Relaxed structures from a DFT study of these cases:
- a 2-atom Fe cluster on a free monolayer of MoS2, with one top S in 16 missing
- a single Fe adatom on a free monolayer of MoS2, with one top S in 16 missing
- a 3-atom Fe cluster on a free monolayer of MoS2, with one top S in 16 missing
- a 4-atom Fe cluster on a free monolayer of MoS2, with one top S in 16 missing
- a 5-atom Fe cluster on a free monolayer of MoS2, with one top S in 16 missing
- a 6-atom Fe cluster on a free monolayer of MoS2, with one top S in 16 missing

They can include metastable forms and reference structures, such as a clean host or a free molecule. Learned potentials proposed many of the starting structures, and made any amorphous part.

A slab (Fe5Mo16S31, net moment 16 μB), relaxed in r2SCAN+rVV10 with the first atom held:
52
Lattice="12.6927 0 0 -6.3464 10.9922 0 0 0 21.7" pbc="T T F"
S 1.587 0.916 2.052
S 4.77 0.916 2.008
S 7.95 0.916 2.008
S 3.176 3.671 2.022
S 6.36 3.683 2.015
S 9.543 3.671 2.022
S 0.014 9.151 2.02
S 11.133 0.916 2.052
S 0.014 3.655 2.053
S -1.589 6.421 2.064
S 1.616 6.421 2.064
S 4.769 6.442 2.107
S 7.951 6.442 2.107
S -3.149 9.133 2.064
S 3.176 9.133 2.064
S 6.36 9.132 2.203
Mo 0.013 1.838 3.62
Mo 3.194 1.843 3.574
Mo 6.36 1.837 3.56
Mo 9.526 1.843 3.574
Mo -1.571 4.578 3.602
Mo 1.598 4.578 3.603
Mo 4.762 4.559 3.586
Mo 7.958 4.559 3.586
Mo -3.14 7.334 3.65
Mo 0.014 7.326 3.604
Mo 3.167 7.334 3.65
Mo -4.682 10.105 3.617
Mo -1.55 10.084 3.577
Mo 1.577 10.084 3.577
Mo 4.709 10.105 3.617
Mo 6.36 7.266 3.695
S 4.794 0.934 5.116
S 7.926 0.934 5.116
S 3.184 3.648 5.144
S 6.36 3.643 5.126
S 9.537 3.649 5.144
S 0.014 9.168 5.142
S 1.643 0.966 5.211
S 11.077 0.966 5.211
S 0.014 3.672 5.161
S -1.55 6.4 5.174
S 1.577 6.4 5.174
S -3.06 9.192 5.223
S 3.087 9.192 5.223
S 4.725 6.282 5.29
S 7.994 6.283 5.29
Fe 6.36 10.43 5.741
Fe 5.114 8.509 5.908
Fe 7.606 8.509 5.908
Fe 6.36 6.733 6.749
Fe 6.36 8.96 7.834

A slab (Fe5Mo16S31, net moment 12 μB), relaxed in r2SCAN+rVV10 with the first atom held:
52
Lattice="12.6927 0 0 -6.3464 10.9922 0 0 0 21.7" pbc="T T F"
S 1.587 0.916 2.052
S 4.707 6.386 1.926
S 3.115 3.648 2.026
S 6.369 3.627 2.03
S 8.008 6.348 1.956
S 6.326 9.178 1.965
S 4.769 0.894 2.087
S -0.042 3.687 2.098
S -1.576 6.385 2.131
S 1.58 6.413 2.108
S -3.188 9.146 2.062
S -0.037 9.14 2.105
S 3.148 9.161 2.098
S 7.966 0.945 2.174
S 9.532 3.564 2.201
S 11.081 0.883 2.3
Mo 6.343 7.282 3.374
Mo 4.754 4.581 3.504
Mo 0.085 1.847 3.632
Mo 3.183 1.827 3.609
Mo 1.579 4.573 3.647
Mo 7.893 4.588 3.621
Mo -3.209 7.325 3.617
Mo 3.235 7.277 3.602
Mo -4.812 10.038 3.585
Mo 6.311 1.848 3.658
Mo -1.6 4.567 3.709
Mo -0.001 7.33 3.685
Mo 4.866 9.938 3.662
Mo -1.632 10.06 3.653
Mo 1.505 10.091 3.658
Mo 9.479 1.785 3.859
S 3.221 3.711 5.14
S 7.77 6.497 5.132
S 3.11 9.149 5.114
S 1.631 0.894 5.204
S 4.724 0.916 5.193
S 0.007 3.639 5.222
S 6.265 3.776 5.176
S -1.627 6.429 5.218
S 1.661 6.39 5.235
S -3.293 9.132 5.186
S -0.062 9.154 5.229
S 7.789 0.895 5.27
S 9.447 3.729 5.255
Fe 5.176 6.357 5.415
Fe 12.307 0.126 5.621
Fe 6.311 8.68 5.56
S 10.545 1.034 6.286
Fe 3.408 7.349 6.472
Fe 4.517 9.768 6.75
S 5.346 7.731 7.505

A slab (Fe5Mo16S31, net moment 12 μB), relaxed in PBEsol with the first atom held:
52
Lattice="12.6927 0 0 -6.3464 10.9922 0 0 0 21.7" pbc="T T F"
S 1.587 0.916 2.052
S 7.921 0.924 1.933
S 11.148 1.025 1.911
S 6.309 3.676 1.924
S 9.562 3.702 1.922
S 4.764 6.427 1.95
S 7.957 6.433 1.919
S 3.109 9.141 1.887
S 4.739 0.933 1.967
S 0.025 3.686 2.017
S 3.172 3.692 2.002
S -1.555 6.44 1.987
S 1.585 6.43 2.005
S -3.238 9.223 2.027
S -0.016 9.172 1.982
S 6.361 9.196 1.95
Mo 4.684 10.12 3.346
Mo 7.93 4.559 3.444
Mo 6.359 7.355 3.444
Mo 3.206 1.864 3.549
Mo 6.345 1.851 3.489
Mo 9.509 1.872 3.458
Mo -1.585 4.608 3.534
Mo 4.78 4.613 3.525
Mo -3.167 7.349 3.473
Mo 3.2 7.363 3.51
Mo -1.578 10.113 3.534
Mo 1.594 10.09 3.5
Mo 0.013 1.867 3.571
Mo 1.599 4.612 3.561
Mo 0.007 7.365 3.556
Mo -4.846 10.082 3.599
S 7.939 0.947 5.022
S 11.039 0.879 5.011
S 6.37 3.675 5.036
S 9.498 3.671 5.029
S 7.934 6.309 5.029
S 3.27 9.187 5.034
S 4.804 0.951 5.078
S -0.005 3.709 5.104
S 3.211 3.711 5.091
S -1.622 6.452 5.124
S 1.619 6.46 5.085
S 4.847 6.505 5.102
S -3.135 9.2 5.143
S 0.024 9.205 5.081
S 1.665 0.958 5.159
Fe 5.807 9.155 5.322
Fe 0.007 0.148 6.236
Fe -3.409 7.375 6.157
Fe 6.658 7.331 6.385
Fe -4.884 9.336 6.501

A slab (Fe5Mo16S31, net moment 12 μB), relaxed in rev-vdW-DF2 with the first atom held:
52
Lattice="12.6927 0 0 -6.3464 10.9922 0 0 0 21.7" pbc="T T F"
S 1.587 0.916 2.052
S 11.13 1.004 1.927
S 9.544 3.697 1.949
S 3.112 9.133 1.908
S 4.737 0.932 1.981
S 7.918 0.922 1.95
S 0.013 3.679 2.032
S 3.168 3.691 2.019
S 6.31 3.676 1.951
S -1.573 6.432 2.012
S 1.575 6.419 2.019
S 4.76 6.428 1.979
S 7.946 6.434 1.964
S -3.227 9.2 2.039
S -0.021 9.164 1.994
S 6.355 9.185 1.962
Mo 4.692 10.108 3.395
Mo 6.34 1.846 3.528
Mo 9.503 1.863 3.5
Mo 7.922 4.557 3.501
Mo -3.174 7.343 3.534
Mo 3.182 7.353 3.55
Mo 6.348 7.368 3.502
Mo 1.589 10.085 3.532
Mo 0.004 1.853 3.596
Mo 3.198 1.859 3.579
Mo -1.596 4.596 3.574
Mo 1.589 4.603 3.597
Mo 4.773 4.607 3.566
Mo 0 7.356 3.588
Mo -4.839 10.08 3.614
Mo -1.58 10.11 3.565
S 4.794 0.946 5.131
S 7.933 0.935 5.081
S 11.043 0.86 5.071
S 3.2 3.7 5.148
S 6.357 3.663 5.103
S 9.496 3.658 5.096
S 7.905 6.311 5.113
S 1.603 6.449 5.142
S 0.021 9.199 5.132
S 3.253 9.181 5.086
S 1.647 0.933 5.205
S -0.013 3.689 5.157
S -1.61 6.435 5.183
S 4.818 6.497 5.159
S -3.137 9.212 5.196
Fe 5.929 9.26 5.376
Fe -3.422 7.385 6.266
Fe -0.011 0.231 6.433
Fe 6.654 7.377 6.508
Fe -4.843 9.376 6.653

A slab (Fe5Mo16S31, net moment 14 μB), relaxed in PBEsol with the first atom held:
52
Lattice="12.6927 0 0 -6.3464 10.9922 0 0 0 21.7" pbc="T T F"
S 1.587 0.916 2.052
S 6.361 3.655 2.043
S 4.767 0.893 2.053
S 7.955 0.892 2.053
S 11.135 0.914 2.053
S 0.015 3.658 2.086
S 3.166 3.653 2.053
S 9.556 3.652 2.053
S -1.591 6.422 2.112
S 1.621 6.422 2.112
S 4.753 6.41 2.104
S 7.97 6.41 2.104
S -3.157 9.13 2.095
S 0.015 9.142 2.074
S 3.187 9.13 2.095
S 6.361 9.108 2.19
Mo 0.015 1.819 3.627
Mo 3.181 1.827 3.6
Mo 6.361 1.819 3.589
Mo 9.541 1.827 3.6
Mo 4.757 4.543 3.597
Mo 7.965 4.543 3.597
Mo -1.574 4.569 3.631
Mo 1.604 4.569 3.631
Mo 0.015 7.322 3.645
Mo -4.716 10.111 3.614
Mo -1.559 10.063 3.62
Mo 1.589 10.063 3.62
Mo 4.745 10.111 3.615
Mo 6.362 7.217 3.653
Mo -3.166 7.327 3.677
Mo 3.196 7.327 3.678
S 4.787 0.923 5.139
S 7.936 0.923 5.139
S 6.361 3.639 5.133
S 1.614 0.93 5.208
S 11.108 0.93 5.208
S 3.187 3.635 5.159
S 9.536 3.635 5.159
S 0.015 3.654 5.172
S -1.567 6.397 5.196
S 1.597 6.397 5.196
S -3.12 9.203 5.232
S 0.015 9.157 5.179
S 3.15 9.203 5.233
S 4.755 6.275 5.29
S 7.968 6.275 5.289
Fe 5.15 8.48 5.814
Fe 7.572 8.481 5.813
Fe 6.361 10.385 5.815
Fe 6.362 6.744 6.733
Fe 6.361 8.84 7.784

A slab (Fe5Mo16S31, net moment 14 μB), relaxed in rev-vdW-DF2 with the first atom held:
52
Lattice="12.6927 0 0 -6.3464 10.9922 0 0 0 21.7" pbc="T T F"
S 1.587 0.916 2.052
S 4.767 0.904 2.037
S 7.957 0.904 2.037
S 3.171 3.662 2.041
S 6.362 3.667 2.029
S 9.553 3.662 2.041
S 11.138 0.914 2.052
S 0.016 3.663 2.074
S -1.591 6.43 2.094
S 1.622 6.43 2.094
S 4.762 6.422 2.094
S 7.962 6.422 2.094
S -3.165 9.146 2.084
S 3.197 9.146 2.085
S 0.016 9.153 2.056
S 6.362 9.124 2.182
Mo 0.016 1.829 3.64
Mo 3.185 1.836 3.608
Mo 6.362 1.829 3.594
Mo 9.539 1.836 3.607
Mo -1.574 4.58 3.636
Mo 1.605 4.58 3.636
Mo 4.76 4.554 3.606
Mo 7.964 4.554 3.606
Mo 0.016 7.332 3.646
Mo -4.723 10.111 3.64
Mo -1.559 10.075 3.622
Mo 1.59 10.075 3.622
Mo 4.755 10.11 3.64
Mo 6.362 7.245 3.67
Mo -3.166 7.338 3.677
Mo 3.197 7.338 3.677
S 1.621 0.945 5.241
S 4.79 0.931 5.165
S 7.935 0.931 5.164
S 11.103 0.945 5.241
S 3.188 3.647 5.186
S 6.362 3.645 5.161
S 9.536 3.646 5.185
S 0.015 3.669 5.199
S -1.566 6.409 5.218
S 1.597 6.409 5.218
S 0.016 9.167 5.2
S 4.753 6.29 5.31
S 7.971 6.29 5.31
S -3.109 9.206 5.259
S 3.14 9.205 5.26
Fe 5.152 8.502 5.899
Fe 7.571 8.502 5.899
Fe 6.362 10.409 5.914
Fe 6.362 6.744 6.818
Fe 6.361 8.849 7.902

A slab (Fe6Mo16S31, net moment 18 μB), relaxed in r2SCAN+rVV10 with the first atom held:
53
Lattice="12.6927 0 0 -6.3464 10.9922 0 0 0 21.7" pbc="T T F"
S 1.587 0.916 2.052
S 3.049 9.123 1.948
S 11.059 0.965 1.979
S 1.527 6.392 2.044
S 4.711 6.382 2.015
S 7.916 6.402 2.03
S 6.354 9.16 1.991
S 4.735 0.926 2.091
S 7.875 0.925 2.078
S -0.036 3.682 2.053
S 3.154 3.67 2.081
S 6.302 3.666 2.093
S 9.468 3.678 2.065
S -1.632 6.418 2.052
S -3.206 9.168 2.08
S -0.061 9.178 2.072
Mo 4.664 10.011 3.414
Mo 6.275 7.34 3.527
Mo -0.012 1.811 3.559
Mo 3.155 1.844 3.641
Mo 9.485 1.839 3.578
Mo -1.634 4.589 3.609
Mo 1.56 4.582 3.621
Mo 4.726 4.602 3.645
Mo 7.887 4.591 3.628
Mo -3.219 7.323 3.612
Mo -0.043 7.328 3.612
Mo 3.134 7.325 3.564
Mo -4.81 10.075 3.6
Mo -1.626 10.095 3.646
Mo 1.564 10.065 3.606
Mo 6.308 1.848 3.653
S 11.156 0.714 5.093
S 7.844 6.478 5.144
S 3.213 9.143 5.136
S 1.54 0.928 5.196
S 4.724 0.927 5.213
S 7.912 0.898 5.221
S -0.057 3.648 5.152
S 3.14 3.685 5.198
S 6.313 3.689 5.202
S 9.501 3.684 5.242
S -1.628 6.417 5.167
S 1.562 6.425 5.152
S 4.739 6.524 5.178
S -3.243 9.134 5.188
S -0.021 9.156 5.171
Fe 5.615 8.925 5.564
Fe -5.169 9.824 6.333
Fe 9.766 1.741 6.354
Fe -0.8 2.368 7.061
Fe 5.318 10.955 7.134
Fe 1.026 0.851 7.506

A slab (Fe6Mo16S31, net moment 18 μB), relaxed in r2SCAN+rVV10 with the first atom held:
53
Lattice="12.6927 0 0 -6.3464 10.9922 0 0 0 21.7" pbc="T T F"
S 1.587 0.916 2.052
S 11.094 0.945 2.042
S -0.027 3.68 2.041
S 1.525 6.393 2.032
S 4.721 6.359 1.973
S 7.954 6.4 2.037
S 3.12 9.143 1.997
S 6.356 9.162 2.009
S 4.75 0.91 2.079
S 7.913 0.917 2.094
S 3.16 3.646 2.057
S 6.338 3.657 2.071
S 9.495 3.659 2.079
S -1.611 6.415 2.078
S -3.189 9.166 2.097
S -0.033 9.161 2.096
Mo 3.16 7.284 3.545
Mo 6.275 7.307 3.499
Mo 4.738 10.018 3.515
Mo 0.019 1.848 3.586
Mo 3.169 1.823 3.624
Mo 6.319 1.842 3.639
Mo 9.504 1.833 3.629
Mo -1.603 4.577 3.626
Mo 1.565 4.572 3.603
Mo 4.742 4.582 3.605
Mo 7.911 4.589 3.629
Mo -3.199 7.327 3.639
Mo -0.017 7.312 3.633
Mo -4.812 10.089 3.597
Mo -1.606 10.102 3.65
Mo 1.584 10.063 3.607
S 11.178 0.826 5.133
S 1.592 6.398 5.149
S 4.755 6.469 5.148
S 7.842 6.486 5.143
S 1.544 0.92 5.188
S 4.735 0.931 5.206
S 7.909 0.93 5.238
S -0.011 3.66 5.165
S 3.157 3.674 5.163
S 6.319 3.687 5.182
S 9.505 3.673 5.194
S -1.609 6.399 5.183
S 3.297 9.048 5.151
S -0.009 9.14 5.218
S -3.24 9.155 5.205
Fe 5.842 8.888 5.591
Fe -5.035 9.937 6.417
Fe 1.802 10.048 6.476
Fe 9.615 0.79 6.861
Fe 5.615 10.923 7.142
Fe 3.945 9.429 7.361

A slab (Fe6Mo16S31, net moment 16 μB), relaxed in r2SCAN+rVV10 with the first atom held:
53
Lattice="12.6927 0 0 -6.3464 10.9922 0 0 0 21.7" pbc="T T F"
S 1.587 0.916 2.052
S 4.771 0.919 1.989
S 7.971 0.938 1.973
S 11.161 0.964 2.037
S 3.168 3.667 2.001
S 6.387 3.682 1.973
S 9.58 3.697 2.005
S 4.792 6.437 2.044
S 8.004 6.432 2.037
S 0.002 9.15 2.001
S 3.212 9.171 2.043
S 0.038 3.674 2.057
S -1.556 6.436 2.057
S 1.624 6.431 2.06
S -3.17 9.157 2.052
S 6.359 9.166 2.197
Mo 6.376 1.847 3.529
Mo 4.777 4.556 3.535
Mo 1.576 10.099 3.535
Mo 3.205 1.846 3.565
Mo 0.026 1.863 3.625
Mo 9.543 1.869 3.556
Mo -1.55 4.599 3.602
Mo 1.624 4.589 3.606
Mo 7.979 4.579 3.557
Mo 6.424 7.238 3.608
Mo -3.131 7.331 3.625
Mo 3.204 7.344 3.587
Mo 0.029 7.352 3.606
Mo -4.704 10.105 3.648
Mo -1.556 10.093 3.566
Mo 4.72 10.184 3.608
S 4.815 0.945 5.096
S 7.941 0.943 5.087
S 3.222 3.661 5.125
S 6.376 3.654 5.087
S 9.539 3.673 5.126
S 0.024 9.2 5.125
S 1.667 0.996 5.207
S 0.033 3.694 5.168
S 4.798 6.262 5.217
S -1.541 6.422 5.168
S 1.618 6.427 5.197
S -3.062 9.185 5.207
S 3.063 9.264 5.218
S 11.05 1.021 5.273
S 7.998 6.308 5.273
Fe 5.234 8.517 5.701
Fe 7.593 8.533 5.837
Fe 6.427 10.549 5.832
Fe 3.328 7.414 6.51
Fe 6.333 6.763 6.703
Fe 4.264 10.346 6.703

A slab (Fe6Mo16S31, net moment 18 μB), relaxed in r2SCAN+rVV10 with the first atom held:
53
Lattice="12.6927 0 0 -6.3464 10.9922 0 0 0 21.7" pbc="T T F"
S 1.587 0.916 2.052
S 4.778 0.913 1.978
S 7.963 0.915 1.976
S 11.149 0.93 2.028
S 0.02 3.652 2.034
S 3.179 3.678 1.985
S 6.372 3.675 1.979
S 9.558 3.672 1.992
S -1.586 6.429 2.047
S 1.622 6.426 2.035
S 0.027 9.147 1.992
S 3.197 9.139 2.028
S 4.776 6.435 2.056
S 7.976 6.43 2.066
S -3.153 9.138 2.065
S 6.392 9.15 2.185
Mo 6.371 1.834 3.528
Mo 9.534 1.846 3.544
Mo 3.21 1.86 3.542
Mo 4.769 4.559 3.544
Mo -1.534 10.086 3.55
Mo 1.597 10.081 3.544
Mo 0.013 1.84 3.61
Mo -1.564 4.582 3.579
Mo 1.61 4.583 3.574
Mo 7.965 4.554 3.55
Mo -3.149 7.331 3.631
Mo 0.024 7.332 3.58
Mo 3.187 7.337 3.612
Mo 6.376 7.252 3.634
Mo -4.665 10.114 3.632
Mo 4.723 10.113 3.584
S 4.802 0.936 5.087
S 7.937 0.93 5.084
S 6.365 3.641 5.088
S 9.54 3.65 5.114
S 0.022 3.684 5.14
S 3.2 3.664 5.112
S -1.546 6.405 5.148
S 1.594 6.407 5.141
S 0.036 9.174 5.114
S 1.7 1.019 5.242
S 11.067 0.972 5.196
S 4.743 6.287 5.245
S 3.119 9.19 5.196
S 7.989 6.269 5.267
S -3.007 9.209 5.266
Fe 5.197 8.521 5.776
Fe 7.599 8.455 5.788
Fe 6.34 10.502 5.779
Fe 6.371 6.732 6.761
Fe -4.213 10.382 6.756
Fe 6.595 9.037 7.795

A slab (Fe6Mo16S31, net moment 16 μB), relaxed in r2SCAN+rVV10 with the first atom held:
53
Lattice="12.6927 0 0 -6.3464 10.9922 0 0 0 21.7" pbc="T T F"
S 1.587 0.916 2.052
S 11.108 0.842 2.113
S 4.773 0.856 2.095
S 7.937 0.851 2.103
S 0.006 3.613 2.108
S 3.191 3.623 2.106
S 6.349 3.601 2.103
S 9.525 3.602 2.101
S -1.569 6.343 2.108
S 1.6 6.355 2.122
S 4.77 6.371 2.14
S 7.926 6.35 2.113
S -3.114 9.062 2.053
S 0.029 9.097 2.108
S 3.2 9.09 2.141
S 6.341 9.091 2.105
Mo -4.715 10.036 3.529
Mo 3.187 1.784 3.643
Mo -1.563 10.013 3.647
Mo -0.008 1.781 3.658
Mo 6.35 1.768 3.66
Mo 9.513 1.769 3.651
Mo -1.581 4.517 3.665
Mo 1.596 4.519 3.671
Mo 4.781 4.515 3.669
Mo 7.932 4.506 3.652
Mo -3.165 7.246 3.657
Mo 0.009 7.268 3.673
Mo 3.175 7.263 3.703
Mo 6.372 7.292 3.676
Mo 1.597 10.028 3.669
Mo 4.799 10.017 3.676
S 1.573 0.8 5.165
S 4.762 0.852 5.205
S 7.935 0.862 5.222
S 11.109 0.858 5.25
S 0.007 3.605 5.222
S 3.184 3.594 5.22
S 6.357 3.594 5.222
S 9.521 3.598 5.215
S -1.579 6.348 5.222
S 1.574 6.338 5.234
S -3.226 9.105 5.167
S 0.004 9.106 5.221
S 7.942 6.344 5.25
S 4.759 6.358 5.256
S 3.184 9.087 5.257
Fe 6.642 9.264 5.52
Fe 6.259 7.328 6.647
Fe 4.775 9.9 6.644
Fe -4.454 8.708 7.109
Fe -5.734 10.927 7.108
Fe 6.288 9.062 8.268

A slab (Fe6Mo16S31, net moment 16 μB), relaxed in PBEsol with the first atom held:
53
Lattice="12.6927 0 0 -6.3464 10.9922 0 0 0 21.7" pbc="T T F"
S 1.587 0.916 2.052
S 11.071 1.044 1.966
S -0.032 3.76 2.038
S 4.744 6.426 1.991
S 3.064 9.19 1.953
S 6.348 9.19 1.978
S 4.722 0.938 2.083
S 7.884 0.979 2.061
S 3.154 3.699 2.064
S 6.333 3.722 2.077
S 9.487 3.72 2.095
S 7.956 6.432 2.06
S -1.613 6.463 2.104
S 1.531 6.458 2.055
S -3.217 9.207 2.127
S -0.07 9.21 2.105
Mo 4.7 10.126 3.397
Mo 0.008 1.899 3.534
Mo 3.182 7.359 3.54
Mo 6.318 7.37 3.516
Mo 3.155 1.863 3.617
Mo 6.288 1.891 3.619
Mo 9.487 1.862 3.59
Mo -1.605 4.619 3.638
Mo 1.565 4.628 3.604
Mo 4.737 4.641 3.602
Mo 7.904 4.626 3.648
Mo -0.015 7.372 3.644
Mo -4.864 10.083 3.619
Mo 1.566 10.136 3.561
Mo -3.205 7.364 3.657
Mo -1.63 10.145 3.673
S 11.22 0.831 5.034
S -0.008 3.687 5.145
S 3.153 3.72 5.149
S 1.613 6.468 5.138
S 4.777 6.535 5.129
S 3.359 9.145 5.133
S 1.517 0.957 5.158
S 4.715 0.983 5.2
S 6.295 3.728 5.171
S 9.508 3.656 5.202
S -1.602 6.445 5.189
S 7.851 6.514 5.158
S -3.275 9.189 5.227
S 0.034 9.22 5.216
S 7.819 1.021 5.25
Fe 5.783 9.097 5.51
Fe 1.888 10.169 6.195
Fe -5.085 10.019 6.344
Fe 9.648 1.171 6.411
Fe 11.994 0.218 6.973
Fe 3.956 9.838 7.276

A slab (Fe6Mo16S31, net moment 16 μB), relaxed in rev-vdW-DF2 with the first atom held:
53
Lattice="12.6927 0 0 -6.3464 10.9922 0 0 0 21.7" pbc="T T F"
S 1.587 0.916 2.052
S 11.089 1.014 1.985
S -0.017 3.719 2.022
S 3.159 3.671 2.042
S 6.338 3.688 2.046
S 9.498 3.707 2.049
S 1.537 6.435 2.021
S 4.749 6.408 1.958
S 7.951 6.439 2.02
S 3.097 9.19 1.958
S 6.345 9.194 1.97
S 4.739 0.935 2.067
S 7.905 0.959 2.058
S -1.601 6.459 2.062
S -3.206 9.207 2.099
S -0.037 9.204 2.086
Mo 3.184 7.332 3.529
Mo 6.309 7.364 3.508
Mo 4.723 10.105 3.452
Mo 3.166 1.849 3.628
Mo 0.011 1.88 3.572
Mo 6.312 1.869 3.626
Mo 9.502 1.873 3.599
Mo -1.599 4.615 3.614
Mo 1.573 4.609 3.599
Mo 4.748 4.617 3.589
Mo 7.912 4.624 3.616
Mo -3.197 7.358 3.636
Mo -0.004 7.355 3.63
Mo -4.851 10.078 3.625
Mo 1.587 10.118 3.591
Mo -1.609 10.135 3.662
S 11.176 0.855 5.113
S 4.778 6.5 5.134
S 1.532 0.937 5.195
S 4.737 0.966 5.223
S -0.008 3.693 5.166
S 3.165 3.711 5.169
S 6.318 3.719 5.178
S 9.507 3.703 5.187
S -1.598 6.433 5.19
S 1.616 6.446 5.15
S 7.856 6.508 5.155
S 3.386 9.087 5.164
S -3.239 9.172 5.234
S 0.022 9.187 5.237
S 7.899 0.983 5.251
Fe 5.878 9.1 5.543
Fe 1.896 10.067 6.305
Fe -4.989 9.972 6.443
Fe 9.648 0.86 6.796
Fe 11.932 0.014 7.073
Fe 3.962 9.525 7.406

A slab (Fe6Mo16S31, net moment 14 μB), relaxed in PBEsol with the first atom held:
53
Lattice="12.6927 0 0 -6.3464 10.9922 0 0 0 21.7" pbc="T T F"
S 1.587 0.916 2.052
S 4.767 0.892 2.025
S 7.955 0.892 2.023
S 11.139 0.938 2.026
S 3.167 3.656 2.035
S 6.362 3.653 2.024
S 9.55 3.659 2.042
S 4.75 6.396 2.049
S 0.009 9.12 2.043
S 3.16 9.106 2.025
S 0.011 3.638 2.085
S -1.597 6.408 2.1
S 1.605 6.4 2.085
S 7.972 6.408 2.077
S -3.16 9.113 2.08
S 6.372 9.136 2.143
Mo 4.706 10.096 3.535
Mo 0.017 1.805 3.633
Mo 3.191 1.831 3.578
Mo 6.362 1.812 3.565
Mo 9.536 1.827 3.578
Mo 7.954 4.55 3.584
Mo -1.577 4.56 3.625
Mo 1.602 4.56 3.617
Mo 4.761 4.55 3.577
Mo 6.341 7.237 3.597
Mo 0.013 7.314 3.625
Mo 3.196 7.311 3.631
Mo 1.589 10.049 3.579
Mo -4.694 10.111 3.6
Mo -1.56 10.057 3.586
Mo -3.176 7.319 3.665
S 4.788 0.911 5.112
S 7.934 0.905 5.108
S 3.197 3.641 5.14
S 6.356 3.627 5.11
S 9.525 3.632 5.146
S 0.022 9.155 5.147
S 11.08 0.892 5.175
S 0.014 3.643 5.17
S 4.775 6.304 5.25
S -1.574 6.394 5.18
S 1.603 6.395 5.17
S 3.172 9.178 5.174
S 1.679 0.943 5.253
S 7.907 6.278 5.279
S -3.081 9.233 5.282
Fe 7.63 8.406 5.717
Fe 5.22 8.511 5.695
Fe 6.337 10.448 5.696
Fe 6.324 6.878 6.805
Fe -4.393 10.302 6.808
Fe 6.537 9.039 7.729

A slab (Fe6Mo16S31, net moment 14 μB), relaxed in rev-vdW-DF2 with the first atom held:
53
Lattice="12.6927 0 0 -6.3464 10.9922 0 0 0 21.7" pbc="T T F"
S 1.587 0.916 2.052
S 4.764 0.899 2.016
S 7.958 0.898 2.014
S 11.137 0.932 2.032
S 3.171 3.663 2.032
S 6.36 3.664 2.016
S 9.548 3.665 2.037
S 0.011 9.131 2.037
S 3.172 9.121 2.032
S 0.011 3.644 2.08
S -1.598 6.416 2.094
S 1.607 6.408 2.08
S 4.758 6.407 2.052
S 7.964 6.417 2.071
S -3.164 9.127 2.072
S 6.368 9.145 2.138
Mo 0.016 1.812 3.647
Mo 3.192 1.836 3.594
Mo 6.363 1.819 3.573
Mo 9.533 1.833 3.593
Mo -1.578 4.568 3.637
Mo 1.603 4.568 3.632
Mo 4.763 4.557 3.594
Mo 7.951 4.558 3.598
Mo 0.013 7.322 3.637
Mo 3.196 7.319 3.647
Mo 6.349 7.263 3.62
Mo -4.706 10.104 3.62
Mo -1.561 10.067 3.599
Mo 1.589 10.059 3.593
Mo 4.721 10.096 3.574
Mo -3.18 7.329 3.675
S 4.793 0.92 5.144
S 7.931 0.914 5.142
S 6.357 3.628 5.144
S 11.077 0.911 5.218
S 3.196 3.648 5.176
S 9.525 3.641 5.179
S 0.014 3.652 5.205
S -1.577 6.404 5.211
S 1.602 6.402 5.205
S 0.02 9.163 5.18
S 3.16 9.183 5.218
S 1.677 0.943 5.28
S 4.78 6.316 5.28
S 7.91 6.291 5.309
S -3.084 9.237 5.311
Fe 7.61 8.427 5.797
Fe 5.215 8.511 5.796
Fe 6.341 10.461 5.793
Fe 6.337 6.895 6.948
Fe -4.394 10.297 6.946
Fe 6.502 9.069 7.865
